DFT results

When the etch step (*O)2Si(OH)2 + H2O(g) → (*O)Si(OH)3 + *OH (H2O breaking the Si-O back bond; once the site has reacted with 1 H2O) on amorphous SiO2 with 4.1 OH per nm² (at the Si that starts bonded to O at 1.61, O at 1.63, O at 1.63 and O at 1.63 Å, whose 1.63 Å bond breaks, 1.45 nm² cell) is calculated with r2SCAN+rVV10 (remark: one patch of a glass that a learned potential made; one site of one small amorphous model; the surface is metastable, as it has a lower form), the Si–O distance of the newly created bond at the product geometry is 1.64 Å and the O–H distance of the newly created bond at the product geometry is 0.97 Å.